Calculated properties

With DFT (r2SCAN), we obtain for BaSr2Ge3O9 [P-1] a bulk modulus of 69 GPa.

With r²SCAN shifted to the HSE06 gap + spin-orbit coupling, we obtain for Ba2SrPbSe4 [P2/m] a refractive index at 589 nm (at 4° from a) of 2.74, a refractive index at 589 nm (nearly perpendicular to the ab plane) of 2.77 and a refractive index at 589 nm (along b) of 2.83.

With r²SCAN+U, we obtain for Na3Cd2FeO6 [C2/m] a distance to the next valence band of its spin of 0.00 eV.

With r²SCAN+rVV10, we obtain for K3Y2CrSe6 [C2/m] a mean Bader basin volume (K) of 21.1 Å³, a mean Bader basin volume (Y) of 15.1 Å³, a mean Bader basin volume (Cr) of 11.6 Å³ and a mean Bader basin volume (Se) of 36.1 Å³.

With DFT (r2SCAN), we obtain for PdPtAu2 [R3m] a states at Fermi level with spin-orbit coupling of 0.53 per eV per atom.

With DFT (r2SCAN), we obtain for AgBiCuF6 [C2/c] a nearest neighbours (Cu–F) of 1.88 Å, a nearest neighbours (Bi–F) of 2.19 Å and a nearest neighbours (Ag–F) of 2.37 Å.

Calculations on Ti3AuC [Cmcm] with DFT (r2SCAN) yield an absorption of a small sphere in water (400 to 700 nm) of 16 μm²/μm³ and an absorption of a small sphere in water (700 to 1350 nm) of 5.1 μm²/μm³.

With hybrid DFT (HSE06), we obtain for wurtz-stannite Ag2ZnSiS4 a calculated least direct gap of 2.54 eV and a calculated band gap with spin-orbit coupling of 2.54 eV. Experiment gives Ag2ZnSiS4 (monoclinic, Pc) a band gap of 3.28 eV (direct).

With DFT (r2SCAN), we obtain for NiIr2Pt [P4mm] a resistivity times mean free path along worst axis of 11.5 ×10⁻¹⁶ Ω m².

With DFT (r2SCAN), we obtain for Pd9AgBi2 [P4/mmm] a nearest neighbours (Pd–Ag) of 2.81 Å, a nearest neighbours (Pd–Pd) of 2.81 Å and a nearest neighbours (Pd–Bi) of 2.82 Å.

With r²SCAN shifted to the HSE06 gap, we obtain for Rb2NaSc3F12 [R-3m] a refractive index at 589 nm (across c) of 1.40 and a refractive index at 589 nm (along c) of 1.44.

With r²SCAN+U, we obtain for V2OF4 [C2/c] a mean spins with what they induce (V) of 2 μB.

Calculations on NbFe2Pt3 [P4/mmm] with DFT (r2SCAN) yield an absorption of a small sphere in water (400 to 700 nm) of 12 μm²/μm³ and an absorption of a small sphere in water (700 to 1350 nm) of 3.3 μm²/μm³.

With DFT (r2SCAN), we obtain for LaCu4Ge2 [Cmmm] a bulk modulus of 107 GPa.

With r²SCAN+rVV10, we obtain for C12H11NO3S2 [P-1] a mean Bader basin volume (C) of 8.8 Å³, a mean Bader basin volume (H) of 5.9 Å³, a mean Bader basin volume (O) of 16.9 Å³, a mean Bader basin volume (N) of 11.3 Å³ and a mean Bader basin volume (S) of 23.6 Å³.

With DFT (r2SCAN), we obtain for Ti2VRu [P4/mmm] a formation energy of -0.46 eV/atom.

Calculations on Hf2Cr3Si [R-3m] with DFT (r2SCAN) yield a formation energy of -0.19 eV/atom.

Calculations on FeRhPd6 [P4/mmm] with DFT (r2SCAN) yield a width of hyperbolic range of 0.00 eV and a mean interband ε2 from 800 to 2500 nm of 55.

With hybrid DFT (HSE06), we obtain for RbMnHP3O10 [C2] a sizes of the largest moments within atomic spheres (Mn) of 3.36 μB.

With r²SCAN+rVV10, we obtain for V2MoTe6 [C2/m] an elastic constant (C11) of 43.6 GPa, an elastic constant (C12) of 12.0 GPa, an elastic constant (C13) of 26.9 GPa, an elastic constant (C22) of 102 GPa, an elastic constant (C23) of 14.0 GPa and an elastic constant (C33) of 59.1 GPa.

With DFT (r2SCAN), we obtain for YZrZn2 [P4/mmm] a shear modulus of 37.8 GPa, a Young's modulus of 98.5 GPa, a Poisson ratio of 0.30, a density of 6.33 g/cm³, a hydrostatic bulk modulus of 82.9 GPa and a universal anisotropy index of 1.9.

With DFT (r2SCAN), we obtain for Al3O4F [Cc] a field gradient Vzz (F) of -9.10 ×10²¹ V/m² and a field gradient's asymmetry (F) of 0.75.

With r²SCAN+rVV10, we obtain for Tl2UPuSe4 [P2/m] an energy above hull of 2 meV/atom, a cohesive energy of 4.45 eV/atom, a density of 8.35 g/cm³ and a formation energy with spin-orbit coupling of -1.239 eV/atom.

Calculations on Sc3ZnO [P63/m] with DFT (r2SCAN) yield a volume of 16.7 Å³/atom.

Calculations on Tl2PbUSe4 [P2/m] with r²SCAN+rVV10 yield an electrons per atom (filled shells, Tl 6s) of 1.9, a band centre from the valence band top (filled shells, Tl 6s) of -4.90 eV, an electrons per atom (filled shells, Tl 6p) of 0.9, an electrons per atom (filled shells, Pb 6s) of 1.9, a band centre from the valence band top (filled shells, Pb 6s) of -7.27 eV and an electrons per atom (filled shells, Pb 6p) of 1.6.

Calculations on FeO(SO4) [C2/c] with r²SCAN+U yield an electron density of states mass of 6.3 m_e, an effective density of conduction states at 300 K of 4e+20 per cm³, a distance to the next conduction band of its spin of 0.52 eV, a hole mass of 10 m_e, a hole density of states mass of 9.8 m_e and an effective density of valence states at 300 K of 7.7e+20 per cm³.

Calculations on V7Sn [I4/mmm] with DFT (r2SCAN) yield a nearest neighbours (V–V) of 2.56 Å and a nearest neighbours (V–Sn) of 2.76 Å.

Calculations on Rb2Ca2BiP [P4mm] with r²SCAN+rVV10 yield a formation energy of -0.90 eV/atom.

Calculations on CaZn3Ga2 [C2/m] with DFT (r2SCAN) yield a mean Bader charge (Ca) of 1.39 e, a mean Bader charge (Zn) of -0.08 e and a mean Bader charge (Ga) of -0.58 e.

Calculations on LaZn3Ge2 [C2/m] with DFT (r2SCAN) yield a plasma frequency of 3.90 eV, a rms Fermi velocity of 5.68 ×10⁵ m/s, a resistivity times mean free path of 19.6 ×10⁻¹⁶ Ω m², a lowest plasma frequency of 3.48 eV, a highest plasma frequency of 4.32 eV and a resistivity times mean free path along best axis of 16.5 ×10⁻¹⁶ Ω m².

With r²SCAN+U, we obtain for Na4MnTeO6 [C2] a volume of 11.8 Å³/atom.

With r²SCAN+rVV10, we obtain for SrBi3 [Immm] an absorption of a small sphere in water (400 to 700 nm) of 15 μm²/μm³ and an absorption of a small sphere in water (700 to 1350 nm) of 3.6 μm²/μm³.